DFT results

Task: estimate the r2SCAN meta-GGA result for tetragonal HfNi₇As₂ (I4/mmm).
Answer: number of electrons in occupied 4p states per As atom 3.9 and arsenic 4p band centre (filled states only, Fermi level at zero) -5.27 eV

Q: What does r2SCAN meta-GGA give for Na3Pa2NbN6 (C2/m)?
A: The number of electrons in occupied 2p states per N atom is 4.0 and the mean energy of the filled nitrogen 2p states measured from the valence band edge is -1.98 eV.

Q: What does r2SCAN meta-GGA give for hexagonal SrScIn (P6₃/mmc)?
A: The number of electrons in occupied 3d states per Sc atom is 1.7, the scandium 3d band centre (filled states only, Fermi level at zero) is -0.99 eV, the number of electrons in occupied 5s states per In atom is 1.4, the indium 5s band centre (filled states only, Fermi level at zero) is -5.36 eV, the number of electrons in occupied 5p states per In atom is 3.3 and the indium 5p band centre (filled states only, Fermi level at zero) is -1.26 eV.

Q: What does r2SCAN+rVV10 give for trigonal Sr₆N₃I₂Cl (P3̄m1)?
A: The number of electrons in occupied 2p states per N atom is 4.9, the mean energy of the filled nitrogen 2p states measured from the valence band edge is -0.33 eV, the number of electrons in occupied 5p states per I atom is 5.7, the mean energy of the filled iodine 5p states measured from the valence band edge is -3.31 eV, the number of electrons in occupied 3p states per Cl atom is 5.7 and the mean energy of the filled chlorine 3p states measured from the valence band edge is -4.96 eV.